First-principles data

PET-OMAD-S (machine-learned potential) predicts that a free-standing 2D crystal of Si2AsP has an energy of mixing from SiP and SiAs as such sheets of 2.902 meV/atom.